DFT results

[ωB97M-V/SMD//B3LYP-D4] initial intermediate in the scission of the Si-N bond of SiF3-N(SiH3)2, a molecular model of silicon nitride, by H3PO4(aq), 4 further explicit waters, etchant at 1 mol/L, associative path; at this point: adduct: Si-N Wiberg bond order (bond to the leaving group) = 0.75, central Si atomic charge (IAO) = 1.96 e, intrinsic atomic orbital (IAO) charge of the departing nitrogen = -1.33 e, Wiberg bond index (WBI) for the new Si-O bond = 0.59
[ωB97M-V/SMD//B3LYP-D4] the first intermediate in the aqueous cleavage of the Si-N bond of SiCl(OH)2-NHSiH3 (a cluster model of nitride with leftover Cl) by HF with H3PO4, 3 further explicit waters, etchant at 1 mol/L, its parts already together, associative path; at this point: adduct: Si-N Wiberg bond order (bond to the leaving group) = 0.71, central Si atomic charge (IAO) = 1.73 e, intrinsic atomic orbital (IAO) charge of the departing nitrogen = -1.15 e
[ωB97M-V/SMD//B3LYP-D4] TS-1 of the aqueous acid-hydrolysis cleavage of the Si–N bond of SiF3–N(SiH3)2 (cluster representing Si3N4) with H3O⁺, no further explicit waters, etchant at 1 mol/L, associative path; at this point: Si-O forms: Si-N Wiberg bond order (bond to the leaving group) = 0.65, central Si atomic charge (IAO) = 2.10 e, intrinsic atomic orbital (IAO) charge of the departing nitrogen = -1.13 e, Si-O Wiberg bond order (forming bond) = 0.07
[ωB97M-V/SMD//B3LYP-D4] second intermediate in the aqueous cleavage of the Si-N bond of Si(NH2)F2-N(SiH3)2 (a cluster model of silicon nitride) by HO2⁻ (keeping its O-O bond), 3 further explicit waters, etchant at 1 mol/L, associative path; at this point: adduct: Si-N Wiberg bond order (bond to the leaving group) = 0.75, central Si atomic charge (IAO) = 1.88 e, intrinsic atomic orbital (IAO) charge of the departing nitrogen = -1.31 e, Wiberg bond index (WBI) for the new Si-O bond = 0.73
[ωB97M-V/SMD//B3LYP-D4] second reaction intermediate for Si–N bond cleavage by H3PO4 in the silicon nitride cluster model Si(NHSiH3)2(NH2)-NH2 in aqueous solution, 3 further explicit waters, etchant at 1 mol/L, associative path; at this point: adduct: Si-N Wiberg bond order (bond to the leaving group) = 0.44, central Si atomic charge (IAO) = 1.73 e, intrinsic atomic orbital (IAO) charge of the departing nitrogen = -0.76 e, Wiberg bond index (WBI) for the new Si-O bond = 0.65
[ωB97M-V/SMD//B3LYP-D4] the fourth intermediate in the aqueous cleavage of the Si-N bond of Si(NH2)3-NH2 (a cluster model of silicon nitride) by water (helped by H3PO4), 3 further explicit waters, etchant at 1 mol/L, associative path; at this point: adduct: Si-N Wiberg bond order (bond to the leaving group) = 0.44, central Si atomic charge (IAO) = 1.76 e, intrinsic atomic orbital (IAO) charge of the departing nitrogen = -0.76 e, Wiberg bond index (WBI) for the new Si-O bond = 0.77
[ωB97M-V/SMD//B3LYP-D4] third activated complex formed as the H2PO4⁻ ion breaks the Si–N bond of Si(NH2)(OH)2-NHSiH3 (a cluster mimicking silicon nitride) in aqueous solution, 3 further explicit waters, etchant at 1 mol/L, associative path; at this point: Si-N breaks: Si-N Wiberg bond order (bond to the leaving group) = 0.17, central Si atomic charge (IAO) = 1.89 e, intrinsic atomic orbital (IAO) charge of the departing nitrogen = -1.00 e
[ωB97M-V/SMD//B3LYP-D4] third transition state in the aqueous cleavage of the Si-N bond of Si(NH2)2-NH in the ring Si(NH2)2NH(SiH2NH)3 (a cluster model of silicon nitride) by HF with H3O⁺, 3 further explicit waters, etchant at 1 mol/L, its parts already together, associative path; at this point: 3 H transfers: Si-N Wiberg bond order (bond to the leaving group) = 0.66, central Si atomic charge (IAO) = 1.74 e, intrinsic atomic orbital (IAO) charge of the departing nitrogen = -1.12 e
[ωB97M-V/SMD//B3LYP-D4] third activated complex formed as the HF2⁻ ion breaks the Si–N bond of Si(NH2)2F-NHSiH3 (a cluster mimicking silicon nitride) in aqueous solution, 6 further explicit waters, etchant at 1 mol/L, associative path; at this point: 2 H transfers: Si-N Wiberg bond order (bond to the leaving group) = 0.63, central Si atomic charge (IAO) = 1.81 e, intrinsic atomic orbital (IAO) charge of the departing nitrogen = -1.16 e
[ωB97M-V/SMD//B3LYP-D4] fourth first-order saddle point for hydrolytic rupture of the Si-N bond of the SiF3-NHCH3 cluster (a model of SiCN) in aqueous solution, 3 further explicit waters, in pure water, associative path; at this point: Si-N breaks: Si-N Wiberg bond order (bond to the leaving group) = 0.09, central Si atomic charge (IAO) = 2.08 e, intrinsic atomic orbital (IAO) charge of the departing nitrogen = -0.68 e